Compound; Symmetry; Theory; Result
BaSrCaAg3O6; Cm; LAK; density of states within about 0.4 eV of the Fermi energy 0.155 states/eV per atom
Fe4HfMg; F-43m; r2SCAN meta-GGA; "density of states within about 0.4 eV of the Fermi energy 0.787 states/eV per atom; degree of spin polarisation around EF -48.17 %; maximum local spin moment 2.429 μ_B"